Task: estimate the LAK with a full core hole on r2SCAN geometries result for an O atom (neighbours Ga at 1.87 Å (which has 5 O), Ga at 1.89 Å (5 O), Ga at 1.89 Å (4 O); 2.71 Å from the defect) at an O vacancy (charge +2; the missing O was bonded to 3 Ga; nearest metals Ga at 1.9 Å, Ga at 2.1 Å, Ga at 2.3 Å, Ga at 3.0 Å and Ga at 3.1 Å) in amorphous Ga2O3 (1 eV broadening, energy scale calibrated to ZnO's measured peak) (remark: not checked against measurements; a learned potential made the glass; includes a lasting rearrangement of the glass).
Answer: O K-edge σ_abs at peak 1 of 3 1.04 Mb, absolute height of the 2nd of 3 peaks in the oxygen K-edge absorption spectrum 0.66 Mb and σ_peak (O K-edge XAS, peak 3 of 3) 0.36 Mb